Calculated properties

formula	space group	lab value	theory	remark	formation energy [eV/atom]
AuCrS2	P2/c	-	PET-OMat-S (machine-learned potential)	not the ground state	-0.48
NpN (neptunium nitride)	P63/mmc, no. 194	NpN (Fm-3m): formation enthalpy -305 kJ/mol (298.15 K, assessed value, from vaporisation data near 2000 K, vapour pressure measurements)	DFT (r2SCAN)	doubtful	-1.34
Hf5Pt3	P-4m2, no. 115	-	DFT-PBEsol	-	-0.75
ordered Mg0.25Zn0.5Hg0.25S	I-4, no. 82	-	DFT-PBEsol	-	-0.82
PbCdSe2	P3m1, no. 156	-	DFT (r2SCAN)	-	-0.58
LiHf2N3	P-3m1	-	DFT-PBEsol	-	-1.68
Rb2AgP	Cmcm	-	PET-OMAD-S (machine-learned potential)	-	-0.30
RuCo2PdNi4	P-4m2, no. 115	-	DFT (r2SCAN)	doubtful	0.05
CoNi5Si3	Amm2, no. 38	-	BLYP	doubtful: it includes the strain energy of another functional's geometry	-0.27
SPF3	Pnma, no. 62	-	vdW-DF-cx	doubtful: it includes the strain energy of another functional's geometry	-0.83
CuInW2O8	C2/c, no. 15	-	DFT-PBEsol	-	-1.85
RbIrPO6	P312	-	DFT (r2SCAN)	-	-1.48
Al2SiO	I-42d	-	DFT-PBEsol	-	-0.90
Hf2FePtSb2	I-42d, no. 122	-	MACE-MPA-0 (machine-learned potential)	-	-0.67
LaNi4Sb2	R-3m, no. 166	-	hybrid DFT (HSE06)	-	-0.49
Ru3Ni5	Cmmm	-	SevenNet-l3i5 (machine-learned potential)	-	0.12